Simulation summary

Y6GeTe3Se2 (C2/m)
functional: LDA
remark: doubtful: it includes the strain energy of another functional's geometry
enthalpy of formation: -1.58 eV/atom

Sc3FeO6 (Cmc21), no spin
functional: WC
remark: doubtful: it includes the strain energy of another functional's geometry
E − E_FM (reference started ferromagnetic): 1786 meV per Fe atom

ordered Hf0.5Zr0.5RuN2 (#156)
functional: rev-vdW-DF2
atomic volume: 12.9 Å³ per atom

ordered Al0.5In0.5P0.25As0.25Sb0.5 (#38)
functional: PBEsol+D3(BJ)
remark: doubtful: it includes the strain energy of another functional's geometry
enthalpy of formation: -0.10 eV/atom

ordered Sr5N2Se0.5S1.5 (#1)
functional: PBEsol
remark: without LO-TO splitting
highest optical phonon frequency at Γ: 405 1/cm

LaPtSbO6 (#149), (10-10) in-plane biaxial strain of -2.4%
functional: HSE06
calculated min. direct gap: 4.323 eV
E(ε) − E(0): 11.10 meV per atom
average in-plane stress (tensile positive): -5.232 GPa

Fe2InSi (#123), NSP calculation
functional: r²SCAN
DOS near E_F (about ±0.4 eV): 1.082 states/eV per atom
E − E_FM (reference started ferromagnetic): 189.7 meV per Fe atom

TlRbLa2O4 (#187)
functional: PBEsol
remark: without LO-TO splitting
highest optical phonon frequency at Γ: 425 1/cm